When Y adatom on a free-standing 1H-TaS2 monolayer with a V_S2 column vacancy (top and bottom S of the same column missing) is calculated with RPBE on rev-vdW-DF2 geometries (remark: not checked against measurements), the barrier to pass through the sheet from where it lands is 2.49 eV.

We ran r²SCAN+rVV10 on one Ta atom on free-standing monolayer 1H-MoSe2 with two Se vacancies, one in each face and as close as they can be (remark: not checked against measurements; leaving the opening costs more) and found that its barrier to pass through the sheet from where it lands is 1.99 eV.

When one Mn atom on free-standing monolayer 1H-MoSe2 with a vacancy of one Mo and all its six Se neighbours is calculated with rev-vdW-DF2 on r²SCAN+rVV10 geometries (remark: not checked against measurements; the empty opening is metastable; a trap on the path costs more to leave; leaving the opening costs more), the barrier to pass through the sheet from where it lands is 0.23 eV.

When single Sb atom on freestanding monolayer 1H-MoSe2 with an O_Se substitutional defect in the upper face is calculated with RPBE on r²SCAN+rVV10 geometries (remark: not checked against measurements; assumes that the spin changes freely), the barrier to pass through the sheet from where it lands (from above) is 4.59 eV and the barrier to pass through the sheet from where it lands (from below) is 4.62 eV.

We ran HSE06+rVV10 on r²SCAN+rVV10 geometries on K adatom on a free-standing h-BN monolayer with a 21.8° 5-7 grain boundary with B-B bonds (remark: not checked against measurements) and found that its barrier to pass through the sheet from where it lands (from above) is 8.51 eV and its barrier to pass through the sheet from where it lands (from below) is 8.42 eV.

When single Ir atom on freestanding 1T-PtSe2 monolayer with two Se vacancies at nearest sites on opposite faces is calculated with r²SCAN+rVV10 (remark: not checked against measurements; leaving the opening costs more), the barrier to pass through the sheet from where it lands is 1.19 eV.

We ran r²SCAN+rVV10 on single Pb atom on free-standing monolayer 1H-MoS2 with a single Mo vacancy (remark: not checked against measurements; assumes that the spin changes freely; leaving the opening costs more) and found that its barrier to pass through the sheet from where it lands is 1.29 eV.

We ran HSE06+rVV10 on r²SCAN+rVV10 geometries on one Cs atom on free-standing pristine monolayer 1T-HfSe2 (remark: not checked against measurements; may not be converged) and found that its barrier to pass through the sheet from where it lands is 7.70 eV.